DFT results

When an ordered monolayer of the carboxylic acid C12H22O2 (R-COOH → RCOO* + ½ H2, R = undec-10-enyl) on bare Al(111) (4.84 molecules per nm², 1 per cell) is calculated with rev-vdW-DF2 (remark: not checked against measurements; a thicker slab binds a little more weakly), the per-molecule reaction energy ΔE<sub>r</sub> (from the uncoated surface and gaseous reactant, ΔE<sub>r</sub> < 0 favorable) is -2.58 eV and the monolayer formation energy per unit area from the uncoated surface and the gas (negative if favourable) is -12.5 eV/nm².

We ran HSE06-D3(BJ)//r2SCAN+rVV10 with a ωB97M-V cluster correction on the etch step (*Si)3SiCl + H2O(g) → (*Si)2SiCl(OH) + *SiH (H2O breaking the Si-Si back bond) on Si(111) with a monolayer of Cl (one on each outermost Si atom) (1.15 nm² cell) (remark: not checked against measurements) and found that its ΔE<sub>ads</sub> prior to reaction (< 0 when bound) is -0.10 eV and its product energy minus the sum of the isolated reactant energies is 0.36 eV.

We ran LDA on r2SCAN+rVV10 geometries on a free-standing (101) film of 6 cation layers cut from polar orthorhombic (Pca21) HfO2 (polar axis c, 1×2 cell, with 1 × (O²⁻ added on the positive face and O²⁻ taken off on the negative face) per 73 Å² cell) (remark: not checked against measurements; the bare film is only metastable) and found that its (E − E<sub>bare</sub>)/N for N charge pairs placed on the film's surfaces is -1.763 eV.

When an ordered monolayer of the carboxylic acid C8H8O2 (R-COOH → RCOO* + ½ H2, R = benzyl) on clean Pt(111) (3.75 molecules per nm², 1 per cell) is calculated with rev-vdW-DF2 (remark: this kind of calculation missed its lab check; such tilts were far too large), the chain tilt θ<sub>t</sub> away from the perpendicular to the surface is 70 °.

We ran r2SCAN+rVV10 on an unsupported orthorhombic TiO<sub>2</sub>(110) film (α-PbO<sub>2</sub> type, Pbcn, 4 cation layers) (indexed on a 4.5 × 5.5 × 4.9 Å cell, with 2 H2O taken up on each face per 35 Å² cell) (remark: the same calculation in HSE06 missed its lab check; sensitive to the arrangement of H; the k-mesh can miss a band edge) and found that its E<sub>vac</sub> − E<sub>VBM</sub>(bulk) averaged over both surfaces is 7.83 eV.

When the germanium–nitrogen complex (Ge<sub>Ga</sub>–N<sub>i</sub>) in gallium(III) nitride (net spin 1 μB at charge +1 and 0 μB at charge 0) is calculated with DD-r2SCAN, the donor level (+/0) above E<sub>v</sub> is 2.07 eV and the donor level (+/0) below E<sub>c</sub> is 1.62 eV.

We ran HSE06 hybrid DFT on the oxygen–oxygen complex (ON–ON) in aluminium nitride (charge -1, spin 1/2, about C1 symmetry, nucleus: Al with 1 O at 1.91 Å and 3 N at 1.93 to 1.98 Å, with the most spin) (remark: this charge is never the stable one; the isotropic part lacks core polarization) and found that its a<sub>iso</sub>(²⁷Al) is 208 MHz and its ²⁷Al anisotropic hyperfine constant b (A∥ = a + 2b) is 15.2 MHz.

When Se on O's site in beta-Ga2O3 in C2/m (charge +3, spin 1/2, on the O site with 3 Ga at a mean 1.91 Å, about C1 symmetry, nucleus: O with 1 Se at 1.78 Å and 2 Ga at 1.96 to 2.21 Å, 1.78 Å from the atom with the most spin) is calculated with r2SCAN on HSE06 geometries (remark: this charge is never the stable one), the eQV_zz/h at the ¹⁷O nucleus is -9.65 MHz and the local spin population from Voronoi analysis is 0.081 electrons.

We ran HSE06 on r2SCAN geometries on a Zn atom (bonded to 3 O; to 4 O without the defect; 2.53 Å from the defect) at an O vacancy with one H 2.8 Å away (charge -1; as H on metal; the missing O was bonded to 2 Ga and 2 Zn; the metals nearest to the vacant site are Ga at 1.5 Å, Ga at 1.6 Å, Zn at 2.5 Å, Zn at 2.8 Å and Ga at 3.6 Å) in amorphous InGaZnO4 of low density (5.24 g/cm³) (remark: such values missed their lab check; a learned potential made the glass; metals trap two of the electrons, and in HSE06 such forms are almost never as stable as charge +1) and found that its ⁶⁷Zn quadrupolar coupling constant C_Q is 53.9 MHz.

When the gas-phase reaction Hf(CH3CH(CH3)O)4 + SiH3NHSiH3 → Hf(CH3CH(CH3)O)3(N(SiH3)2) + CH3CH(CH3)OH (second reactant: a molecular model of an imide bridge; surface modeled: silicon nitride) is calculated with transition-state theory with Eckart tunneling on r2SCAN-D4//ωB97X-D3(BJ) (remark: not checked against measurements; overstated, as the saddle lies below the reactants), the decadic logarithm of the reaction rate constant in cm³ per molecule per second at 100 °C in the high-pressure limit is -17.7, the decadic logarithm of the reaction rate constant in cm³ per molecule per second at 200 °C in the high-pressure limit is -17.7, the decadic logarithm of the reaction rate constant in cm³ per molecule per second at 300 °C in the high-pressure limit is -17.6 and the decadic logarithm of the reaction rate constant in cm³ per molecule per second at 400 °C in the high-pressure limit is -17.6.

When AlH<sub>2</sub>I* → AlH<sub>2</sub>* + I* on the Al-terminated NiAl(100) surface is calculated with harmonic transition-state theory on rev-vdW-DF2 (remark: this method missed its lab check on barriers), the log10 of the forward rate coefficient in s⁻¹ at 200 °C is 11.8, the log10 of the forward rate coefficient in s⁻¹ at 300 °C is 11.9, the log10 of the forward rate coefficient in s⁻¹ at 400 °C is 12.0, the lg(k<sub>rev</sub>/s⁻¹) at 300 °C, site-normalised, unit coverages is 8.5 and the log10 of the reaction probability per gas-surface collision at 300 °C is 0.0.

When Sr/Mo co-substituted Pca2₁ ZrO<sub>2</sub> (Sr on 6.25% of cation sites, Mo on 6.25% of cation sites) (stress-free, one quasi-random Zr28Sr2Mo2O64 cell, uniform polarization reversal with oxygen crossing the cation planes, through Pbcm) is calculated with DFT-LDA (remark: not checked against measurements), the ferroelectric switching barrier is 108.8 meV per formula unit, the energy of the polarization-reversed state with respect to the starting state, for a fixed dopant arrangement is 2.4 meV per formula unit and the ½ΔP on switching, c-axis component is 67.3 μC/cm².